Computed values

We ran ωB97X-D3(BJ) on gaseous TaF2(NH2)⁻ (doublet, anion of: amidodifluorotantalum) and found that its central atom–ligand distance d(Ta–F) is 1.920 angstrom, its d(Ta–N) is 2.004 angstrom, its angle between two Ta–F bonds is 141 degrees and its ∠F–Ta–N is 110 degrees.

We ran scalar-relativistic r2SCAN on an isolated pair of neutral N and Ti atoms (lowest electronic state found, classical scattering by the repulsive part of the potential, Ti striking N at rest, by laboratory energy) (remark: not checked against measurements) and found that its nuclear stopping cross section per target atom at a projectile energy of 442 eV is 299 eV Å², its nuclear stopping cross section per target atom at a projectile energy of 1325 eV is 534 eV Å², its nuclear stopping cross section per target atom at a projectile energy of 4417 eV is 814 eV Å² and its nuclear stopping cross section per target atom at a projectile energy of 13252 eV is 979 eV Å².

We ran r2SCAN+rVV10 on HI on hydroxylated α-quartz SiO<sub>2</sub>(0001) with 9.7 geminal (Q2) silanols per nm² (molecularly adsorbed at 0.70 per nm²) and found that its q<sub>ads</sub> (Bader, net) is 0.02 e and its change in vacuum level on adsorption is 0.03 eV.

When 1L-GeSe in the SnS-type phase (+2% strain in the AC direction, ZZ lattice constant fixed, relaxed from a polar geometry) is calculated with r²SCAN (remark: not checked against measurements), the σ<sub>armchair</sub> (2D, tension positive) is 0.29 N/m and the σ_2D along the zigzag direction (tensile > 0) is 0.32 N/m.

We ran r²SCAN on Ti at a substitutional site (Ti<sub>Ge</sub>) in Ge (spin-polarized, total moment 0 μB at charge state 0 and 1 μB at charge state -1) and found that its offset ΔQ of the potential energy curve minima for charge states 0 and -1 is 0.95 amu^½ Å and its maximum displacement of any atom between the q = 0 and q = -1 geometries is 0.02 angstrom.

We ran harmonic transition-state theory on r2SCAN+rVV10//rev-vdW-DF2 on H transfer from adsorbed acac to the Mo(110) surface to form adsorbed CH<sub>3</sub>C(O)CC(CH<sub>3</sub>)O (acac: acetylacetonate) (remark: the same calculation in rev-vdW-DF2 missed its lab check on barriers) and found that its log10 of the forward rate constant in s⁻¹ at 200 °C is 10.0, its log10 of the forward rate constant in s⁻¹ at 300 °C is 10.6, its log10 of the forward rate constant in s⁻¹ at 400 °C is 11.0 and its 300 °C reverse rate constant per site at unit coverages, log10(k/s⁻¹) is 4.3.

When Mg on C's site in 4H-SiC (P63mc) (4H polytype, quasi-cubic (k) C site, charge +2, 2 unpaired electrons, Mg relaxed off the site, no free-carrier scattering, 1e20 defects/cm³) is calculated with HSE06 (partly with r2SCAN force constants) + T-matrix and Boltzmann transport (remark: the same calculation in r2SCAN missed its lab check on dopants that give free carriers; the defect's scattering is probably a little low; leaves out scattering by the defect's spin or reorientation; from a small supercell, whose images affect the defect strongly), the average phonon-defect scattering rate at 2 THz is 0.95 ns⁻¹, the average phonon-defect scattering rate at 3 THz is 34 ns⁻¹, the average phonon-defect scattering rate at 4 THz is 73 ns⁻¹, the average phonon-defect scattering rate at 6 THz is 120 ns⁻¹, the average phonon-defect scattering rate at 8 THz is 200 ns⁻¹ and the average phonon-defect scattering rate at 12 THz is 220 ns⁻¹.

We ran RPBE on N-segregated Mo(110)/Ru(0001) coincidence interface (area per solute 1.05 nm², surface cell ratio 15:16, relative rotation 24.7°, residual Ru strain 3% / 0.9%) (remark: the same calculation in r2SCAN missed its lab check; an idealized interface, with no sites tried inside the Ru) and found that its free-surface minus interface segregation energy per solute atom (Rice-Wang, negative = embrittling), with the solute on the Mo fracture surface is -1.72 eV.

We ran r2SCAN + T-matrix and Boltzmann transport on an Ag dopant on an In site (Ag<sub>In</sub>) in InP (q = -2, no scattering by free electrons or holes) (remark: this method missed its lab check on dopants that give free carriers; the defect's scattering is probably a little low; the change in the bonds probably reaches beyond the atoms calculated) and found that its lattice contribution to the thermal conductivity at 300 K with 1 × 10¹⁷ defects per cm³ is 64.0 W m-1 K-1, its κ<sub>L</sub> at 300 K with 1 × 10¹⁸ defects/cm³ is 62.6 W m-1 K-1, its phonon contribution to the thermal conductivity at 300 K with 1 × 10¹⁹ defects per cm³ is 52.9 W m-1 K-1, its κ<sub>latt</sub>(300 K) at a defect concentration of 1×10²⁰ cm⁻³ is 30.5 W m-1 K-1 and its 300 K lattice thermal conductivity at a defect density of 1E21 cm-3 is 14.5 W m-1 K-1.

We ran HISS on W on Ga's site with added F near the interface of amorphous SiO2 on amorphous InGaZnO4 (model 2) (2.5 Å into the amorphous InGaZnO4 from interface 1) (remark: one site in one model; shallow levels aren't counted; includes a wider rearrangement of the stack) and found that its stable charge state at the a-InGaZnO<sub>4</sub> VBM is 2 e and its q(E<sub>F</sub> = E<sub>CBM</sub>), a-InGaZnO<sub>4</sub> is 1 e.

We ran harmonic transition-state theory on optB88-vdW//rev-vdW-DF2 on SiCl<sub>3</sub>OC(CH<sub>3</sub>)(CHC(CH<sub>3</sub>)(O))(a) fragmentation to acac(a) + SiCl<sub>3</sub>(a) on (111)-oriented CoSi<sub>2</sub> with a terminating layer of Si (acac: acetylacetonate) (remark: the same calculation in rev-vdW-DF2 missed its lab check on barriers; DFT didn't follow the whole path) and found that its 300 °C reverse rate constant per site at unit coverages, log10(k/s⁻¹) is -5.1 and its log10 of the reactive sticking probability at 300 °C is -7.7.

We ran CCSD(T)//ωB97X-D3(BJ) on the reaction ScCl<sub>2</sub>(SH)(g) → ScCl(SH)(g) + Cl(g) (remark: not checked against measurements) and found that its bond dissociation energy at 0 K is 5.32 eV.

We ran LAK on r2SCAN geometries on an O atom (of a hydroxyl; neighbours Ga at 1.85 Å (which has 4 O), In at 2.14 Å (3 O); H at 0.992 Å; 0.99 Å from the defect) at interstitial H (charge -1; as a hydroxyl; nearest metals Ga at 2.3 Å, In at 2.5 Å, In at 2.8 Å, In at 3.1 Å and In at 3.4 Å) in amorphous In-Ga oxide (In:Ga = 1:1) (remark: such values missed their lab check; a learned potential made the glass; metals trap two of the electrons, and in HSE06 such forms are almost never as stable as charge +1; includes a lasting rearrangement of the glass) and found that its electric quadrupole coupling constant C_Q of the O-17 nucleus is 6.54 MHz and its EFG asymmetry parameter η is 0.69.

We ran HSE06 (partly with r2SCAN force constants) + T-matrix and Boltzmann transport on P on In's site in ZnInGaO4 (R3m) (ordered model, charge +2, no free-carrier scattering, 1e20 defects/cm³, 300 K, relaxation-time approximation) (remark: the same calculation in r2SCAN missed its lab check on dopants that give free carriers; the defect's scattering is probably a little low; the real, disordered material conducts heat much less well) and found that its frequency up to which the spectral thermal conductivity integrates to 50% of κ<sub>lat</sub> is 1.4 THz and its phonon mean free path at 50% cumulative thermal conductivity is 230 nm.

We ran optB86b-vdW on r2SCAN geometries on Ru on V's site in VN (P-6m2) (remark: not checked against measurements) and found that its solution energy of Ru relative to bulk Ru and bulk V is 3.49 eV.

When the etch step (*Si)2(*SiBr)SiBr + HBr(g) → (*Si)2SiBr2 + *SiHBr (HBr breaking the Si-Si dimer bond) on Si(100)-(2×1) slab fully Br-capped at the dimers, one Br per dimer atom (1.18 nm² slab cell) is calculated with r2SCAN+rVV10 (remark: not checked against measurements), the reactant adsorption energy before reaction (negative means binding) is -0.20 eV and the energy of reaction, separated reactants to product is 0.49 eV.

When a Pt dopant on an Al site (Pt<sub>Al</sub>) in RuAl (Pm-3m) is calculated with LAK + defect scattering theory (remark: not checked against measurements), the Δρ<sub>0</sub>/c in the dilute limit is 6.95 μΩ cm per at.%.

When an O atom (bonded to 2 Ga and 2 Zn; 2.69 Å from the defect) at interstitial H (charge +1; as a hydroxyl; nearest metals Zn at 2.2 Å, Zn at 2.4 Å, Zn at 2.4 Å, Ga at 2.6 Å and Zn at 2.8 Å) in amorphous mixed oxide of indium, gallium and zinc in the atomic proportions 1:3:6 is calculated with r²SCAN (remark: such values missed their lab check; a learned potential made the glass; includes a lasting rearrangement of the glass), the electric quadrupole coupling constant C_Q of the O-17 nucleus is -2.79 MHz and the EFG asymmetry parameter η is 0.33.

When the reaction C5H13O3Si* + H2O → C5H14O3Si + OH* at a full inhibitor layer of trimethoxy(propyl)silane (bound by Si(nPr)(OMe)3 + H* → SiC5H13O2* + CH4O; 2.0 per nm²) on amorphous TiO<sub>2</sub> surface with an OH density of 4.1 nm⁻² (at a gas pressure of 10 Pa, in a 1.46 nm² simulation cell) is calculated with transition-state theory on r2SCAN+rVV10 (remark: this method missed its lab check on layers' densities and losses; one patch of a glass that a learned potential made; the reference surface relaxed to a lower form; with estimated vibrations), the Arrhenius parameter E<sub>a</sub> for the rate constant from the adsorbed state at 250 °C is 1.20 eV, the log10 of the pre-exponential factor for the reaction from the adsorbed state in s⁻¹ at 250 °C is 12.7, the log10 of the first-order rate constant for reaction of the adsorbed species, in s⁻¹, at 250 °C is 1.2, the log10(k<sub>rev</sub>/s⁻¹) at 250 °C is 10.7, the Arrhenius activation energy for desorption of the gaseous product at 250 °C is 1.22 eV and the log10 of the attempt frequency for desorption of the volatile product in s⁻¹ at 250 °C is 19.5.

When one Cs atom on free-standing pristine monolayer 1T-ZrS2 (at the transition state for passing through) is calculated with r2SCAN+rVV10, the distortion energy of the sheet is 5.54 eV.

When *CH<sub>2</sub>NC + *O → *CHNC + *OH on Ru(0001) is calculated with harmonic transition-state theory on RPBE//rev-vdW-DF2, the log10 of the forward rate constant in s⁻¹ at 200 °C, per site at unit coverages is -4.8, the log10 of the forward rate constant in s⁻¹ at 300 °C, per site at unit coverages is -1.7, the log10 of the forward rate constant in s⁻¹ at 400 °C, per site at unit coverages is 0.4 and the 300 °C reverse rate constant per site at unit coverages, log10(k/s⁻¹) is 4.7.

We ran r2SCAN+rVV10 on ZrO<sub>2</sub>:Al,Gd (antipolar Pbca, Al = 3.12% of cations, Gd = 3.12% of cations, compensating V_O = 1.56% of O sites) (relaxed lattice parameters and positions (zero stress), one Zr<sub>30</sub>AlGdO<sub>63</sub> SQS, no configurational averaging) and found that its unit-cell volume per cation site is 33.72 Å3.

When SiMe3(OH) adsorbed on fluorinated α-Al2O3(0001), with 15.3 bridging F per nm² (molecularly adsorbed at 0.73 per nm²) is calculated with r2SCAN+rVV10, the min. nonbonded d(O···Al), O in adsorbate, Al in surface is 3.19 angstrom and the largest change in Si–C bond distance upon adsorption is -0.010 angstrom.

We ran transition-state theory on ωB97M-V//r2SCAN+rVV10 on the reaction N-H* + Mo(NtBu)2(NMe2)2 → N-Mo(NtBu)2(NMe2)* + HNMe2 (Mo(NtBu)2(NMe2)2 = bis(tert-butylimido)bis(dimethylamido)molybdenum) on AlN(0001) fully covered by NH<sub>2</sub> and NH<sub>3</sub> in a 3:1 ratio, one per top Al site (at a gas pressure of 10 Pa, in a 1.00 nm² simulation cell) (remark: r2SCAN+rVV10 missed its lab check on sticking probabilities; a lower path may exist; crowded by its periodic images; the polar slab has an unscreened field) and found that its log10 of the net rate per site in s⁻¹ at 150 °C, ignoring competing reactions is -8.3, its log10 of the net rate per site in s⁻¹ at 250 °C, ignoring competing reactions is -7.9, its log10 of the net rate per site in s⁻¹ at 350 °C, ignoring competing reactions is -7.6 and its log10 of the net rate per site in s⁻¹ at 450 °C, ignoring competing reactions is -7.4.